DFT-PBE gives Ru4Ir2CoNi [Pmmn] (2 + 2 superlattice) a mean Ni–neighbor distance (12 nearest neighbors) of 2.664 Å.

DFT-PBEsol predicts that Co6NiPd [Pmn21] (periodic 2/2 multilayer) has a mean Ni–neighbor distance (12 nearest neighbors) of 2.472 Å.

DFT-PBEsol gives Mn2Fe2Pt2CoNi [Pm] (1 + 1 superlattice) a mean Ni–neighbor distance (12 nearest neighbors) of 2.602 Å and a mean Co–neighbor distance (12 nearest neighbors) of 2.600 Å.